compound  symmetry  case  theory  remark  result  observed
alpha-MnMoO4  -  -  HSE06  not the ground state; doubtful: it includes the strain energy of another functional's geometry  enthalpy of formation -2.1 eV per atom  formation enthalpy = -284.8 kcal/mol (298 K, solution calorimetry)
Pb2GeO4  Pmc21  -  PBEsol  -  mean atomic volume 17 Å³/atom  -
AgCu2  I4/mmm  (101) surface, 10.6 Å film  r²SCAN+SOC  -  density of states within about 0.2 eV of the Fermi energy 0.288 states/eV per atom  -
(100) tetragonal MgY2Se3 surface  I4/mmm, #139  film thickness 7.9 Å  PBEsol  -  γ_surf 1.0 J m-2  -